- NaTaW3O12 (space group C2/c): HSE06 average volume per atom 16.1 Å^3/atom